Computed values

polar orthorhombic (Pca21) HfO2 with Ti on 6.25% of the cation sites, (111) film at -1% biaxial strain, one quasi-random Hf30Ti2O64 cell, lowest unconstrained path found for polarization reversal in 32 formula units by DFT (r2SCAN) (remark: not checked against measurements) → switching barrier 38.4 meV per formula unit
gaseous SiH3⁻, singlet, anion of: silyl radical by ωB97X-D3(BJ) → zero-point energy 0.534 eV
Ru5 cluster adsorbed on monolayer MoSe2, energetically best mounded or standing shape by r2SCAN+rVV10 → shortest Ru-Ru distance within the cluster 2.27 Å, shortest distance to a surface Se atom 2.29 Å, net Bader charge on the cluster 0.53 e, net Hirshfeld spin moment on the cluster 5.5 μB, adhesion energy against the free cluster frozen in this shape (positive if bound) 5.32 eV
hydroxylated m-HfO2(-111) with terminal and bridging OH coverages of 2.3 and 2.3 nm⁻², C atom (in C12H27HfO3; bonded to O and 3 C; one of 3 alike) of the adsorbed product of the step O-H* + Hf(OtBu)4 → O-Hf(OtBu)3* + tBuOH, surface coverage 0.76 nm⁻² by PBEsol ΔSCF on r2SCAN+rVV10 geometries (remark: not checked against measurements; the product may have lower forms) → core-level C 1s binding-energy shift (relative to C bonded to O and 3 C in gaseous Hf(OtBu)4) -0.01 eV
bare Si(001)-2×1 surface with one Sn atom buried just below the reaction site, reaction SiH3CH3(g) → SiH2CH3* + H* (dissociative adsorption) at the two atoms of one dimer (bare Si and bare Si), surface cell area 2.36 nm² by rev-vdW-DF2//r2SCAN+rVV10 (remark: r2SCAN+rVV10 missed its lab check on barriers) → activation barrier (from the adsorbed state) 0.38 eV, transition-state energy (relative to the separated reactants) -0.17 eV, reverse barrier 1.92 eV, overall barrier (largest rise from any state to a later one) 0.38 eV
free pair of neutral titanium and krypton atoms, lowest state found, referenced to the free atoms by scalar-relativistic CCSD(T) (remark: not checked against measurements) → interaction energy (0.9 Å apart) 201.2 eV, interaction energy (1 Å apart) 131.7 eV, interaction energy (1.1 Å apart) 88.45 eV, interaction energy (1.2 Å apart) 60.49 eV, interaction energy (1.3 Å apart) 41.61 eV, interaction energy (1.4 Å apart) 28.94 eV
wurtzite ZnO alloyed with Sr at 16.7% of the cation sites, no applied stress, one SQS realization with cell contents Zn40Sr8O48 by DFT (PBEsol) (remark: not checked against measurements) → static permittivity perpendicular to c (at fixed strain) 9.94, static permittivity along c (at fixed strain) 11.22
initially bare Cu(100), after adsorbing 7.9 H per nm², removal of one surface atom as Cu(g), 1.01 nm² cell by RPBE//r2SCAN+rVV10 (remark: not checked against measurements; a rebuilt layer, which a real surface needn't reach; an upper bound) → removal energy (at the easiest site found, with any ligands taken from the surface) 3.16 eV
Si(111) with one H on every top Si atom after H→I exchange of 0.9 per nm², surface unit cell of 1.15 nm² by r2SCAN+rVV10 → mean Bader charge (added I bonded to 1 Si) -0.55 e, mean I-Si bond length (added I bonded to 1 Si) 2.484 Å
gas-phase reaction Ga(hfac) → Ga + hfac, hfac: hexafluoroacetylacetonato by CCSD(T)//PBE0-D3(BJ) (remark: not checked against measurements) → bond dissociation enthalpy at 298 K 440.7 kJ/mol
S replacing Co at the coincidence heterointerface of CoAl(110) and the Si-terminated (111) face of 3C-SiC, 1 solute per 0.90 nm², 8:11 surface unit cell match, twist angle 12.4°, SiC strain 3.1% and -3.3% by RPBE (remark: the same calculation in r2SCAN missed its lab check; an idealized interface, with no sites tried inside the SiC; the host has moments that may be an artifact; the interface was relaxed in a higher electronic state; includes a transfer of charge that parted faces wouldn't have) → Rice-Wang change in the work of separation per solute atom (negative if embrittling) (solute on the SiC fracture surface) -2.01 eV
clean Mo(110), surface Mo atom (bonded to 10 Mo, and to 2 C of the adsorbate; 0.1 Å above the adsorbate-free surface's top heavy atom; one of 2 alike) beside intact adsorbed RuCp2, surface coverage 0.89 nm⁻² by r2SCAN ΔSCF on r2SCAN+rVV10 geometries (remark: its lab check passed, but had no case like this; partly dissociated, with a bond stretched by over 18%) → core-level Mo 3d5/2 binding energy (from the Fermi level, calibrated to one measured line) 227.79 eV, core-level Mo 3d5/2 binding-energy shift (relative to the substrate's own line) -0.10 eV, initial-state part of the Mo 3d5/2 shift (relative to the substrate's own line) 0.05 eV, final-state (screening) part of the Mo 3d5/2 shift (relative to the substrate's own line) -0.15 eV
alpha-aluminium oxide, vanadium atom occupying an Al lattice site, q = -1, 3 unpaired spins by DFT (PBEsol) → distance from V to O (the 3 nearest O) 2.02 Å, stretching force constant between V and O (the 3 nearest O) 9.1 eV/Å², distance from V to O (the 4th to 6th nearest O) 2.07 Å, stretching force constant between V and O (the 4th to 6th nearest O) 6.2 eV/Å²
free pair of neutral sulfur and calcium atoms, lowest-energy spin-unrestricted solution found by scalar-relativistic r2SCAN → expectation value of S² (1.6 Å apart) 0.00, expectation value of S² (1.8 Å apart) 0.00, expectation value of S² (2 Å apart) 0.00
cubic titanium mononitride [Fm-3m], under uniaxial tension along [111], all other stress components relaxed by DFT (r2SCAN) → transverse strain (perpendicular to the load and to [1-10], at 1% tensile strain) -0.2 %, transverse strain (perpendicular to the load and to [1-10], at 2.5% tensile strain) -0.6 %, transverse strain (perpendicular to the load and to [1-10], at 5% tensile strain) -1.1 %, transverse strain (perpendicular to the load and to [1-10], at 7.5% tensile strain) -1.6 %, transverse strain (perpendicular to the load and to [1-10], at 10% tensile strain) -2.0 %, transverse strain (perpendicular to the load and to [1-10], at 12.5% tensile strain) -2.4 %
the bcc Mo(110) / MnP-type NiSi(010) junction, listed from the bottom up, matched at 12:3 surface cells, strained by up to 1%, each crystal's close-packed rows turned from the last one's by 22° by PBEsol + Landauer transport (remark: the same calculation in r2SCAN missed its lab check on sharp joins of pure metals; an idealized interface) → specific resistance 1.84 fΩ m², mean electron reflection probability (incident from the lower Mo) 73.3 %, mean electron reflection probability (incident from the upper NiSi) 43.7 %, Landauer conductance per area 0.3180 ×10¹⁵ S/m²